Relaxed structures from a DFT study of Hf on Si's site at the Frank partial of interstitial type in Si (Fd-3m)

They can include metastable forms and reference structures, such as a clean host or a free molecule. Learned potentials proposed many of the starting structures, and made any amorphous part.

The defect in the dipole's cell (HfSi623, charge -2), relaxed in r2SCAN:
624
Lattice="20.0514 -20.3168 -0.0005 20.2121 20.3168 -0.0013 0 0 15.3992" pbc="T T T"
Si 25.347 -12.402 0.017
Si 18.63 -9.758 0.017
Si 14.106 -9.132 0.004
Si 20.881 -9.019 0.036
Si 14.132 -6.744 0.041
Si 27.992 3.071 0.02
Si 25.569 6.786 0.026
Si 18.811 9.019 0.034
Si 21.062 9.767 0.012
Si 14.341 12.395 0.021
Si 25.364 -10.061 0.053
Si 27.651 -9.537 0.095
Si 27.649 -7.159 0.108
Si 20.909 -6.67 0.072
Si 29.918 -6.594 0.118
Si 23.188 -5.995 0.09
Si 16.366 -5.884 0.064
Si 23.24 -3.626 0.124
Si 16.388 -3.506 0.113
Si 25.52 -2.927 0.143
Si 11.809 -2.798 0.118
Si 18.664 -2.734 0.12
Si 21.048 2.745 0.113
Si 23.324 3.523 0.096
Si 16.46 3.606 0.131
Si 23.341 5.904 0.053
Si 16.504 5.981 0.093
Si 9.776 6.555 0.127
Si 18.784 6.668 0.07
Si 12.043 7.134 0.113
Si 12.043 9.512 0.096
Si 14.327 10.051 0.055
Si 29.939 -4.208 0.169
Si 25.556 -0.522 0.17
Si 18.72 -0.364 0.183
Si 20.995 0.373 0.176
Si 14.173 2.897 0.162
Si 9.756 4.16 0.173
Si 14.182 0.48 0.276
Si 11.922 -0.289 0.424
Hf 28.041 0.425 0.522
Si 8.298 -1.338 1.474
Si 6.01 -1.137 1.601
Si 33.644 1.162 1.645
Si 31.347 1.391 1.579
Si 35.814 -1.937 1.748
Si 33.698 -1.105 1.68
Si 5.946 1.124 1.657
Si 3.835 1.952 1.744
Si 37.79 1.983 1.746
Si 22.079 18.347 1.736
Si 19.727 -19.146 1.759
Si 17.54 -15.99 1.844
Si 6.404 -4.769 1.84
Si 8.521 -3.632 1.842
Si 31.177 3.704 1.849
Si 33.297 4.813 1.849
Si 22.139 16.005 1.836
Si 19.93 19.158 1.758
Si 24.108 -16.065 1.871
Si 19.738 -15.204 1.859
Si 26.435 -13.258 1.942
Si 13.06 -13.177 1.875
Si 19.735 -12.872 1.899
Si 15.245 -12.211 1.894
Si 21.973 -12.15 1.919
Si 15.255 -9.852 1.928
Si 10.8 -9.547 1.895
Si 17.487 -9.009 1.946
Si 10.87 -7.178 1.889
Si 33.33 -4.737 1.909
Si 35.623 -4.242 1.875
Si 6.354 4.734 1.898
Si 28.829 7.238 1.891
Si 22.212 9.027 1.939
Si 28.894 9.605 1.896
Si 24.441 9.885 1.919
Si 17.715 12.153 1.918
Si 24.453 12.244 1.884
Si 19.951 12.881 1.896
Si 26.638 13.221 1.865
Si 13.255 13.252 1.946
Si 19.943 15.214 1.856
Si 28.738 -10.451 2.025
Si 21.997 -9.815 1.958
Si 24.276 -9.196 1.981
Si 31.006 -7.516 2.034
Si 24.302 -6.835 2.013
Si 17.513 -6.647 1.985
Si 26.584 -6.222 2.037
Si 12.978 -6.005 1.971
Si 19.776 -5.881 2.001
Si 12.979 -3.576 2.033
Si 19.818 -3.517 2.039
Si 15.234 -2.722 2.045
Si 24.498 2.73 2.011
Si 19.895 3.527 2.034
Si 26.744 3.632 1.985
Si 19.929 5.891 1.996
Si 26.72 6.06 1.966
Si 13.112 6.203 2.042
Si 22.191 6.663 1.975
Si 15.393 6.825 2.015
Si 8.69 7.488 2.037
Si 15.418 9.187 1.981
Si 17.694 9.817 1.956
Si 10.957 10.426 2.024
Si 26.621 -3.82 2.069
Si 22.107 -2.795 2.05
Si 22.155 -0.418 2.099
Si 24.439 0.323 2.1
Si 17.58 0.426 2.114
Si 17.607 2.801 2.057
Si 10.792 3.154 2.133
Si 13.073 3.798 2.077
Si 28.921 -3.273 2.171
Si 15.315 -0.331 2.172
Si 10.877 0.719 2.425
Si 29.028 -0.904 2.573
Si 8.823 -0.066 3.336
Si 5.032 -1.93 3.548
Si 30.94 0.072 3.463
Si 32.595 -1.595 3.648
Si 7.145 1.594 3.577
Si 34.637 1.951 3.587
Si 20.743 -18.345 3.689
Si 2.875 -1.161 3.652
Si 36.823 -1.141 3.676
Si 2.831 1.152 3.668
Si 36.791 1.175 3.666
Si 18.913 18.356 3.686
Si 20.816 -16.002 3.78
Si 23.035 -15.268 3.799
Si 16.45 -15.218 3.777
Si 23.066 -12.954 3.841
Si 16.409 -12.894 3.815
Si 18.626 -12.095 3.829
Si 11.945 -10.209 3.821
Si 9.719 -6.528 3.804
Si 5.197 -4.219 3.756
Si 9.746 -4.144 3.791
Si 32.254 -3.881 3.836
Si 7.44 3.878 3.819
Si 29.949 4.19 3.794
Si 34.491 4.245 3.767
Si 29.976 6.575 3.807
Si 32.099 7.746 3.803
Si 27.746 10.256 3.82
Si 21.067 12.109 3.824
Si 27.807 12.616 3.798
Si 23.282 12.917 3.806
Si 16.621 12.957 3.84
Si 23.239 15.24 3.766
Si 16.647 15.273 3.801
Si 18.864 16.012 3.777
Si 25.348 -12.401 3.868
Si 25.366 -10.06 3.904
Si 18.634 -9.753 3.868
Si 27.653 -9.534 3.947
Si 14.099 -9.139 3.856
Si 20.886 -9.012 3.886
Si 14.132 -6.749 3.893
Si 20.917 -6.661 3.922
Si 23.198 -5.979 3.94
Si 16.365 -5.885 3.914
Si 27.906 2.814 3.924
Si 23.336 3.515 3.934
Si 23.341 5.899 3.9
Si 16.504 5.98 3.942
Si 18.784 6.668 3.918
Si 25.564 6.791 3.885
Si 18.811 9.019 3.883
Si 25.594 9.179 3.85
Si 12.043 9.513 3.947
Si 21.062 9.767 3.861
Si 14.327 10.05 3.905
Si 14.343 12.394 3.871
Si 27.657 -7.154 3.961
Si 29.934 -6.612 3.992
Si 23.247 -3.603 3.974
Si 16.388 -3.507 3.962
Si 25.535 -2.899 3.997
Si 11.808 -2.798 3.968
Si 18.665 -2.734 3.967
Si 18.725 -0.363 4.026
Si 21.003 0.372 4.014
Si 21.055 2.744 3.958
Si 14.173 2.896 4.01
Si 16.46 3.606 3.979
Si 9.755 4.16 4.023
Si 9.776 6.555 3.977
Si 12.043 7.134 3.963
Si 29.953 -4.237 4.052
Si 25.547 -0.478 4.079
Si 14.182 0.48 4.124
Si 27.821 0.271 4.248
Si 11.922 -0.289 4.273
Si 8.294 -1.337 5.324
Si 31.414 1.363 5.412
Si 6.006 -1.136 5.452
Si 5.941 1.124 5.508
Si 33.695 1.15 5.507
Si 19.73 -19.146 5.613
Si 35.869 -1.951 5.624
Si 33.771 -1.112 5.574
Si 3.828 1.951 5.597
Si 37.796 1.984 5.604
Si 22.076 18.35 5.586
Si 19.927 19.158 5.61
Si 24.107 -16.066 5.721
Si 17.543 -15.989 5.697
Si 19.741 -15.203 5.71
Si 13.055 -13.189 5.724
Si 15.24 -12.216 5.743
Si 10.796 -9.553 5.744
Si 10.871 -7.183 5.737
Si 6.403 -4.766 5.692
Si 35.633 -4.251 5.729
Si 8.52 -3.63 5.693
Si 31.171 3.666 5.698
Si 6.354 4.734 5.748
Si 33.286 4.8 5.699
Si 28.821 7.22 5.738
Si 28.895 9.59 5.74
Si 24.452 12.246 5.736
Si 19.951 12.881 5.745
Si 26.636 13.224 5.718
Si 19.944 15.214 5.706
Si 22.138 16.008 5.685
Si 26.435 -13.259 5.792
Si 19.738 -12.87 5.75
Si 21.976 -12.147 5.769
Si 15.253 -9.856 5.777
Si 22.001 -9.812 5.808
Si 24.279 -9.189 5.83
Si 17.485 -9.01 5.796
Si 17.512 -6.648 5.834
Si 12.976 -6.005 5.82
Si 19.775 -5.882 5.85
Si 33.339 -4.741 5.757
Si 26.727 3.588 5.849
Si 19.927 5.891 5.845
Si 26.723 6.026 5.803
Si 22.19 6.66 5.822
Si 22.212 9.025 5.788
Si 15.418 9.187 5.831
Si 17.694 9.817 5.805
Si 24.439 9.887 5.771
Si 17.715 12.153 5.768
Si 13.26 13.249 5.8
Si 28.74 -10.452 5.875
Si 31.013 -7.527 5.898
Si 24.306 -6.826 5.862
Si 26.588 -6.212 5.885
Si 26.626 -3.803 5.917
Si 12.98 -3.577 5.882
Si 19.814 -3.518 5.888
Si 22.102 -2.794 5.9
Si 15.234 -2.723 5.894
Si 22.139 -0.418 5.947
Si 24.475 2.732 5.873
Si 17.608 2.801 5.904
Si 19.896 3.526 5.879
Si 13.074 3.797 5.926
Si 13.113 6.201 5.89
Si 15.394 6.824 5.864
Si 8.69 7.487 5.887
Si 10.961 10.418 5.882
Si 28.905 -3.163 5.974
Si 15.315 -0.332 6.019
Si 24.409 0.337 5.982
Si 17.579 0.426 5.958
Si 10.793 3.153 5.982
Si 28.815 -0.716 6.283
Si 10.878 0.719 6.273
Si 8.824 -0.065 7.184
Si 30.849 0.066 7.244
Si 5.025 -1.926 7.399
Si 7.146 1.594 7.426
Si 20.737 -18.346 7.548
Si 32.533 -1.589 7.469
Si 2.867 -1.162 7.506
Si 2.825 1.152 7.524
Si 36.8 1.174 7.527
Si 34.649 1.951 7.451
Si 20.817 -16.002 7.631
Si 23.036 -15.267 7.649
Si 16.447 -15.218 7.627
Si 5.194 -4.215 7.606
Si 9.749 -4.145 7.638
Si 36.849 -1.14 7.55
Si 29.941 4.177 7.64
Si 34.488 4.244 7.617
Si 32.093 7.74 7.649
Si 27.811 12.61 7.644
Si 23.236 15.245 7.616
Si 18.868 16.01 7.63
Si 18.931 18.354 7.552
Si 23.067 -12.954 7.691
Si 16.408 -12.895 7.663
Si 25.349 -12.4 7.717
Si 18.625 -12.095 7.678
Si 11.943 -10.214 7.668
Si 18.634 -9.754 7.717
Si 14.096 -9.142 7.704
Si 20.885 -9.012 7.735
Si 14.13 -6.751 7.741
Si 9.719 -6.529 7.651
Si 32.251 -3.88 7.676
Si 7.44 3.878 7.669
Si 29.972 6.564 7.652
Si 25.567 6.773 7.724
Si 18.81 9.02 7.732
Si 25.599 9.168 7.692
Si 21.06 9.767 7.709
Si 27.748 10.249 7.663
Si 21.065 12.11 7.673
Si 14.347 12.392 7.723
Si 23.277 12.923 7.653
Si 16.626 12.953 7.694
Si 16.653 15.268 7.655
Si 25.367 -10.057 7.752
Si 27.654 -9.531 7.795
Si 27.654 -7.15 7.807
Si 20.915 -6.661 7.771
Si 29.92 -6.572 7.822
Si 23.196 -5.978 7.789
Si 16.363 -5.887 7.762
Si 23.24 -3.603 7.824
Si 16.386 -3.508 7.811
Si 25.526 -2.897 7.848
Si 11.809 -2.796 7.817
Si 18.661 -2.736 7.816
Si 21.042 2.744 7.809
Si 27.887 2.819 7.797
Si 23.317 3.519 7.792
Si 16.461 3.606 7.828
Si 23.337 5.899 7.751
Si 16.504 5.98 7.791
Si 9.776 6.553 7.826
Si 18.783 6.668 7.767
Si 12.045 7.127 7.814
Si 12.047 9.502 7.798
Si 14.329 10.048 7.756
Si 29.937 -4.172 7.864
Si 25.513 -0.476 7.949
Si 18.715 -0.365 7.874
Si 20.987 0.373 7.862
Si 14.174 2.897 7.86
Si 9.755 4.159 7.873
Si 14.182 0.481 7.972
Si 11.924 -0.288 8.121
Si 27.766 0.303 8.112
Si 8.297 -1.336 9.171
Si 31.362 1.352 9.229
Si 6.009 -1.136 9.3
Si 33.649 1.15 9.343
Si 33.714 -1.113 9.407
Si 5.946 1.124 9.358
Si 3.833 1.951 9.446
Si 22.077 18.348 9.448
Si 19.721 -19.147 9.475
Si 17.541 -15.99 9.546
Si 6.404 -4.766 9.537
Si 8.521 -3.63 9.539
Si 35.826 -1.944 9.466
Si 37.783 1.982 9.471
Si 31.165 3.658 9.543
Si 33.28 4.797 9.547
Si 22.139 16.006 9.539
Si 19.927 19.158 9.478
Si 24.108 -16.066 9.571
Si 19.739 -15.204 9.56
Si 26.435 -13.259 9.641
Si 13.053 -13.191 9.57
Si 19.737 -12.871 9.599
Si 15.237 -12.218 9.59
Si 21.974 -12.149 9.618
Si 15.252 -9.858 9.625
Si 10.796 -9.552 9.589
Si 17.484 -9.012 9.644
Si 10.871 -7.182 9.583
Si 33.337 -4.74 9.6
Si 35.63 -4.248 9.574
Si 6.354 4.734 9.597
Si 28.821 7.219 9.583
Si 22.21 9.028 9.636
Si 28.897 9.589 9.585
Si 24.435 9.893 9.605
Si 17.716 12.152 9.622
Si 24.45 12.25 9.576
Si 19.952 12.88 9.598
Si 26.636 13.225 9.559
Si 13.257 13.25 9.645
Si 19.944 15.213 9.56
Si 28.739 -10.454 9.722
Si 21.998 -9.814 9.657
Si 24.276 -9.192 9.679
Si 31.009 -7.523 9.721
Si 24.301 -6.829 9.711
Si 17.509 -6.65 9.683
Si 26.583 -6.217 9.733
Si 12.977 -6.004 9.668
Si 19.772 -5.884 9.699
Si 12.98 -3.576 9.731
Si 19.809 -3.521 9.738
Si 15.234 -2.722 9.743
Si 24.462 2.736 9.728
Si 19.892 3.528 9.733
Si 26.71 3.605 9.707
Si 19.925 5.892 9.694
Si 26.715 6.037 9.655
Si 13.114 6.199 9.742
Si 22.186 6.663 9.671
Si 15.395 6.823 9.715
Si 8.69 7.486 9.735
Si 15.419 9.186 9.683
Si 17.695 9.815 9.658
Si 10.959 10.42 9.719
Si 26.617 -3.81 9.763
Si 28.895 -3.166 9.817
Si 22.094 -2.796 9.751
Si 22.108 -0.42 9.798
Si 24.363 0.34 9.834
Si 17.575 0.426 9.809
Si 17.605 2.801 9.756
Si 10.793 3.153 9.832
Si 13.075 3.796 9.777
Si 15.313 -0.331 9.869
Si 28.801 -0.717 10.099
Si 10.88 0.719 10.123
Si 8.826 -0.067 11.034
Si 30.813 0.079 11.092
Si 5.037 -1.93 11.249
Si 32.495 -1.584 11.32
Si 7.149 1.594 11.276
Si 34.585 1.938 11.31
Si 20.746 -18.345 11.396
Si 2.882 -1.162 11.356
Si 36.8 -1.142 11.403
Si 2.834 1.152 11.372
Si 36.752 1.173 11.382
Si 18.896 18.356 11.404
Si 20.817 -16.002 11.481
Si 23.036 -15.268 11.499
Si 16.443 -15.223 11.474
Si 23.065 -12.955 11.54
Si 16.405 -12.898 11.511
Si 18.622 -12.098 11.527
Si 11.945 -10.209 11.513
Si 7.596 -7.699 11.489
Si 9.719 -6.526 11.496
Si 5.198 -4.22 11.455
Si 9.747 -4.143 11.486
Si 32.252 -3.883 11.52
Si 7.441 3.878 11.518
Si 29.942 4.182 11.486
Si 34.484 4.238 11.463
Si 29.977 6.57 11.497
Si 32.096 7.746 11.494
Si 25.589 9.194 11.531
Si 27.746 10.26 11.503
Si 21.068 12.109 11.524
Si 23.283 12.915 11.504
Si 16.62 12.957 11.544
Si 23.24 15.238 11.467
Si 16.645 15.273 11.505
Si 18.861 16.011 11.48
Si 25.347 -12.403 11.566
Si 25.364 -10.062 11.601
Si 18.631 -9.757 11.566
Si 27.651 -9.54 11.643
Si 14.098 -9.14 11.551
Si 20.882 -9.016 11.584
Si 14.131 -6.749 11.589
Si 20.911 -6.665 11.621
Si 23.191 -5.984 11.638
Si 16.363 -5.886 11.612
Si 27.875 2.841 11.647
Si 23.334 5.907 11.6
Si 16.505 5.98 11.642
Si 18.784 6.667 11.619
Si 25.551 6.813 11.556
Si 18.812 9.019 11.584
Si 12.043 9.512 11.644
Si 21.062 9.767 11.56
Si 14.327 10.051 11.605
Si 14.341 12.395 11.573
Si 27.649 -7.163 11.652
Si 29.922 -6.61 11.654
Si 29.948 -4.232 11.669
Si 23.233 -3.61 11.674
Si 16.386 -3.508 11.661
Si 25.518 -2.907 11.694
Si 11.809 -2.797 11.666
Si 18.661 -2.735 11.668
Si 18.708 -0.364 11.727
Si 20.976 0.375 11.718
Si 21.043 2.747 11.663
Si 14.173 2.896 11.711
Si 23.32 3.525 11.652
Si 16.46 3.605 11.68
Si 9.756 4.16 11.722
Si 9.776 6.554 11.676
Si 12.043 7.133 11.662
Si 25.467 -0.486 11.783
Si 14.184 0.48 11.824
Si 27.704 0.305 11.897
Si 11.924 -0.289 11.972
Si 8.301 -1.337 13.023
Si 31.268 1.326 13.132
Si 6.013 -1.138 13.151
Si 5.949 1.123 13.207
Si 33.575 1.15 13.214
Si 19.723 -19.147 13.314
Si 35.775 -1.934 13.328
Si 33.647 -1.11 13.28
Si 3.838 1.952 13.295
Si 37.784 1.982 13.303
Si 22.081 18.347 13.287
Si 19.932 19.158 13.312
Si 24.109 -16.065 13.421
Si 17.54 -15.991 13.394
Si 19.738 -15.204 13.409
Si 13.053 -13.188 13.415
Si 19.734 -12.872 13.449
Si 15.239 -12.217 13.438
Si 10.799 -9.545 13.435
Si 10.869 -7.176 13.431
Si 6.405 -4.769 13.389
Si 35.619 -4.244 13.426
Si 8.522 -3.632 13.39
Si 31.16 3.661 13.393
Si 6.355 4.734 13.447
Si 33.28 4.797 13.39
Si 28.827 7.244 13.422
Si 28.893 9.609 13.427
Si 24.454 12.244 13.433
Si 19.952 12.88 13.446
Si 26.639 13.22 13.413
Si 19.943 15.213 13.407
Si 22.139 16.004 13.386
Si 26.435 -13.259 13.491
Si 21.972 -12.151 13.468
Si 15.252 -9.857 13.473
Si 21.995 -9.817 13.506
Si 24.274 -9.198 13.528
Si 17.484 -9.012 13.494
Si 17.51 -6.649 13.533
Si 12.978 -6.004 13.517
Si 19.773 -5.884 13.55
Si 33.327 -4.736 13.455
Si 26.712 3.686 13.534
Si 19.927 5.892 13.547
Si 26.706 6.091 13.473
Si 22.189 6.665 13.525
Si 22.212 9.028 13.488
Si 15.418 9.187 13.531
Si 17.694 9.817 13.506
Si 24.441 9.885 13.466
Si 17.715 12.153 13.47
Si 13.252 13.253 13.497
Si 28.738 -10.453 13.573
Si 31.004 -7.518 13.578
Si 24.295 -6.837 13.56
Si 26.58 -6.235 13.58
Si 26.609 -3.832 13.609
Si 12.979 -3.576 13.581
Si 19.813 -3.52 13.589
Si 28.925 -3.276 13.617
Si 22.1 -2.796 13.605
Si 15.234 -2.722 13.594
Si 22.113 -0.416 13.645
Si 24.482 2.742 13.58
Si 17.605 2.801 13.608
Si 19.893 3.528 13.586
Si 13.074 3.798 13.627
Si 13.113 6.203 13.591
Si 15.394 6.824 13.564
Si 8.69 7.487 13.586
Si 10.957 10.425 13.572
Si 15.314 -0.331 13.722
Si 24.369 0.338 13.69
Si 17.578 0.426 13.665
Si 10.793 3.154 13.682
Si 28.573 -0.922 13.836
Si 10.881 0.719 13.974
Si 8.828 -0.067 14.885
Si 30.67 0.094 15.043
Si 5.033 -1.93 15.097
Si 7.15 1.594 15.126
Si 34.608 1.95 15.13
Si 20.745 -18.345 15.239
Si 32.41 -1.568 15.194
Si 2.877 -1.162 15.202
Si 36.825 -1.14 15.229
Si 2.832 1.151 15.218
Si 36.768 1.175 15.216
Si 18.914 18.355 15.238
Si 20.816 -16.002 15.329
Si 23.035 -15.268 15.348
Si 16.444 -15.22 15.323
Si 5.198 -4.22 15.305
Si 9.747 -4.145 15.339
Si 34.484 4.245 15.309
Si 30.009 4.325 15.335
Si 30.008 6.664 15.347
Si 32.126 7.783 15.347
Si 27.809 12.612 15.344
Si 23.239 15.239 15.316
Si 18.861 16.01 15.327
Si 23.065 -12.955 15.39
Si 16.404 -12.896 15.361
Si 18.621 -12.099 15.377
Si 11.952 -10.184 15.366
Si 9.72 -6.53 15.35
Si 32.243 -3.878 15.381
Si 7.441 3.878 15.369
Si 25.598 9.176 15.396
Si 27.752 10.251 15.362
Si 21.067 12.109 15.374
Si 23.282 12.917 15.355
Si 16.62 12.958 15.391
Si 16.643 15.274 15.352
